{"formula": "gaseous TiCl", "case": "name: titanium monochloride", "xc": "binary-encounter-Bethe (BEB) theory on Hartree-Fock orbitals with an ωB97M-V threshold", "remark": "not checked against measurements; Hartree-Fock's electronic state may differ from DFT's", "electron-impact ionisation rate coefficient for Maxwellian electrons at kT = 2 eV [m³/s]": 9.4e-16, "electron-impact ionisation rate coefficient for Maxwellian electrons at kT = 3 eV [m³/s]": 4.5e-15, "electron-impact ionisation rate coefficient for Maxwellian electrons at kT = 5 eV [m³/s]": 1.9e-14, "electron-impact ionisation rate coefficient for Maxwellian electrons at kT = 10 eV [m³/s]": 7.3e-14}
{"formula": "unsupported 6-cation-layer HfO2 (010) slab cleaved from the monoclinic P21/c phase", "case": "with 2 HF taken up on each face per 26 Å² cell", "xc": "HSE06 on r2SCAN+rVV10 geometries", "remark": "not checked against measurements", "surface energy (mean of both faces, relative to the crystal and free HF at 0 K) [J/m2]": -0.85, "total energy referenced to the bulk monoclinic (P21/c) crystal and isolated HF molecules at T = 0 K [meV per cation]": -232.8, "adsorption energy per HF relative to the bare film (negative if favorable) [eV]": -1.875}
{"formula": "CO adsorbed on Rh(111) precovered with 4.0 N per nm²", "case": "1.01 nm² cell", "xc": "rev-vdW-DF2", "smallest bond length between C of the adsorbate and Rh of the surface [Å]": 1.84, "intramolecular C–O bond length of the adsorbed species [Å]": 1.15}
{"formula": "aqueous SiH(GeH3)(SiH3)-GeH3 + F⁻ reaction (Si–Ge cleavage, SiGe cluster model)", "case": "3 further explicit waters, etchant at 1 mol/L, associative path", "xc": "r2SCAN-D4/SMD//B3LYP-D4", "remark": "this method missed its lab check; the change with temperature is unreliable; ωB97M-V's barriers for Ge and SiGe are far above those from measured etch rates", "log10 of the Eyring rate constant per bond (s⁻¹) at 80 °C and 1 M etchant": -2.1}